O vacancy close to the o-Hf0.5Zr0.5O2(100)/a-Al2O3 heterointerface, 5.9 Å into orthorhombic Hf0.5Zr0.5O2 from interface 1, site bonded to 1 Hf + 2 Zr by TASK (remark: one site in one model; the same calculation in HSE06 missed its lab check) → transition level above valence band of orthorhombic Hf0.5Zr0.5O2 (0/-2) 4.62 eV
oxygen-vacancy–hydrogen complex near the interface of o-Hf0.5Zr0.5O2(100) grown on a-SiO2, orthorhombic Hf0.5Zr0.5O2 side, distance to interface 1 = 3.0 Å by TASK (remark: one site in one model; includes a wider rearrangement of the stack; the same calculation in HSE06 missed its lab check) → transition level above valence band of orthorhombic Hf0.5Zr0.5O2 (0/-1) 4.57 eV